Computed values

With r2SCAN, we obtain for tetragonal BaMg₂RuGa in P4/mmm, No. 123 a ΔH_f of -0.23 eV per atom.
With r2SCAN+rVV10, we obtain for monoclinic C₁₀H₈AgClN₂ in C2/c, No. 15 a ΔH_f of -0.04 eV per atom.
With r2SCAN+rVV10, we obtain for orthorhombic Ba₂TiAs₃ in Cmcm, No. 63 a ΔH_f of -1.26 eV per atom.
Calculations on orthorhombic YSeS in Immm, No. 71 with r2SCAN yield a ΔH_f of -1.93 eV per atom.
With r2SCAN, we obtain for orthorhombic Ce₃PdS₆ in Cmc2₁, No. 36 a ΔH_f of -1.82 eV per atom.
With r2SCAN, we obtain for orthorhombic Sc₈Rh₂Al in Imm2, No. 44 a ΔH_f of -0.47 eV per atom.
With r2SCAN+rVV10, we obtain for orthorhombic Ra₃PuSe₇ in Imm2, No. 44 a ΔH_f of -1.71 eV per atom.
Calculations on triclinic C₈H₁₈N₁₂ in P-1, No. 2 with r2SCAN+rVV10 yield a ΔH_f of -0.04 eV per atom.
With r2SCAN, we obtain for Mg2PtSi2 in P4/mbm a ΔH_f of -0.51 eV per atom.
With r2SCAN, we obtain for Na8EuSn6 in P21/m a ΔH_f of -0.33 eV per atom.
Calculations on tetragonal Cu₂CoCl₄ in I-42m, No. 121 with r2SCAN+U yield a ΔH_f of -0.77 eV per atom.
With r2SCAN, we obtain for monoclinic Ag₂Zn₅Ga₅ in C2/m, No. 12 a ΔH_f of 0.10 eV per atom.
Calculations on orthorhombic MgPt₂Ge in Cmcm, No. 63 with r2SCAN yield a ΔH_f of -0.66 eV per atom.
With r2SCAN, we obtain for orthorhombic Hf₃NiPt₂GaAl₂ in Amm2, No. 38 a ΔH_f of -0.95 eV per atom.
Calculations on orthorhombic TiNb₄B₆ in Cmmm, No. 65 with r2SCAN yield a ΔH_f of -0.91 eV per atom.
With r2SCAN, we obtain for monoclinic Sc₈CoPd₂ in C2/m, No. 12 a ΔH_f of -0.40 eV per atom.
Calculations on tetragonal LaAuBi₂ in I4/mmm, No. 139 with r2SCAN+rVV10 yield a ΔH_f of -0.72 eV per atom.
With r2SCAN, we obtain for rhombohedral YAuAl₄Si₂ in R-3m, No. 166 a ΔH_f of -0.45 eV per atom.
Calculations on orthorhombic K₄Cd₂PbSn in Amm2, No. 38 with r2SCAN yield a ΔH_f of -0.28 eV per atom.
With r2SCAN+rVV10, we obtain for monoclinic Rb₂TlTeS in P2₁/m, No. 11 a ΔH_f of -0.94 eV per atom.
With r2SCAN, we obtain for LaPtP in P-6m2 a ΔH_f of -1.55 eV per atom.
With r2SCAN, we obtain for tetragonal ThFe₂Si₂ in I4/mmm, No. 139 a ΔH_f of -0.54 eV per atom.
Calculations on TiFeGa in P-62m with r2SCAN yield a ΔH_f of -0.26 eV per atom.
Calculations on monoclinic Ba₂Pd₂Ga₃ in C2/m, No. 12 with r2SCAN yield a ΔH_f of -0.64 eV per atom.